DFT results

| crystal | space group | case | method | E_strain [meV atom⁻¹] | σ (uniaxial, tension positive) [GPa] |
|---|---|---|---|---|---|
| MgCdHg2Te4 | Pmm2 | -0.75% [001] uniaxial strain | GGA-PBE | 0.149 | -0.158 |